Simulation summary

Crystal	Symmetry	Case	Method	Work function [eV]
PtTi(001)	Pnma	10.9 Å thick layer	DFT-r2SCAN	4.03